We ran r²SCAN+rVV10 on antipolar o-Hf₀.₂₅Zr₀.₇₅O₂ (Pbca) with Ti substituted at 3.12% of the cation sites (zero external stress, random alloy modelled by one Zr₂₄Hf₇TiO₆₄ SQS) and found that its mean Bader charge of Ti is 2.35 e, its mean Bader charge of Zr is 2.69 e, its mean Bader charge of Hf is 2.73 e and its mean Bader charge of O is -1.34 e.

We ran r²SCAN+rVV10 on polar orthorhombic (Pca21) Hf0.5Zr0.5O2 with Ti on 12.5% of the cation sites (clamped to the polar phase's (111) plane at +2% biaxial strain, in its own lowest orientation, one quasi-random Hf14Zr14Ti4O64 cell) and found that its mean Bader charge of Ti is 2.36 e, its mean Bader charge of Hf is 2.73 e, its mean Bader charge of Zr is 2.69 e and its mean Bader charge of O is -1.33 e.